| Crystal | Symmetry | Case | Theory | Remark | Hole conductivity effective mass (directional harmonic mean) [m₀] |
|---|---|---|---|---|---|
| BaAg2SiO3Se | Cmm2 | +2% biaxial strain in the (100) plane | HSE06 | doubtful | 1.097 |